DFT results

* Rb2AgMnF6 (space group Fm-3m), +0.8% uniaxial strain along [111]: GGA-PBEsol unit-cell edge length a 8.581 Å, density 4.707 g/cm³, ⟨d<sub>NN</sub>⟩ 2.200 Å, shortest Rb nearest-neighbour distance 3.030 Å, longest Rb bond length in the first coordination shell 3.060 Å, average transverse strain -0.304 %